Calculated properties

orthorhombic ordered Mg0.5Cd0.5Te in Pmc21, No. 26 by r²SCAN and r²SCAN+rVV10 (remark: signs depend on the cell's orientation) → Pockels coefficient (r33) 3.83 pm/V, Pockels coefficient (r23) -1.96 pm/V, Pockels coefficient (r51) -1.78 pm/V, Pockels coefficient (r13) -1.73 pm/V, Pockels coefficient (r42) -1.67 pm/V